Simulation summary

DFT-PBEsol predicts that ScZrSe [P4/nmm] has a volume of 20.9 Å³/atom.
r²SCAN+D3(BJ) predicts that a 2D sheet of Hf₂ZrTaSe₈ [Pm] (2 layers) has a density of states within about 0.2 eV of the Fermi level of 0.299 states/eV per atom.
DFT (LDA) gives a (101̄0) slab of wurtzite lithium bromide [P6₃mc] (3.6 Å film) (remark: doubtful: it includes the strain energy of another functional's geometry) a surface energy of 0.23 J/m2.
TASK gives a 2D sheet of Te₂Se [P6₃mc] (4 layers) (remark: doubtful) an electron affinity of 5.79 eV.
r²SCAN+rVV10 predicts that Sn₂GeZnO₄ [Pm] has a bulk modulus of 33 GPa.
DFT-PBEsol gives HgGa₂Se₂ [C2/m] a shortest distance between two atoms of 2.426 Å.
MACE-MPA-0 (machine-learned potential) gives Cr_Mo (next to 6 Se) in a sheet of NbMo₂Se₄Te₂ (1 in 6) a substitution energy of 0.85 eV.
DFT-r2SCAN predicts that Cd_Zn (site 3 of 3) in Ti₂Zn₅Sn [Pbam] (1 in 20) has a substitution energy of 0.50 eV.
DFT-PBEsol gives a (101̄0) slab of FeIrGa [P6̄2m] (16.4 Å film) a density of states within about 0.2 eV of the Fermi level of 0.760 states/eV per atom, a spin polarisation near the Fermi level of -24.58 % and a largest spin moment on one atom of 2.816 μB.
DFT-r2SCAN gives a (112̄0) slab of Au₂AgCuIn [R3m] (5.9 Å film) a surface energy of 0.71 J/m2.
DFT-PBEsol predicts that Va_Cd× (next to 1 Se and 3 Te) in Cd₄Zn₃Se₂Te₅ [R3m] (42-atom cell, from the pure elements) has a formation energy of 2.05 eV.
HSE12 predicts that a neutral Si-on-In antisite in a sheet of InSiS3 (30-atom cell) (remark: doubtful) has an electron affinity of 4.43 eV.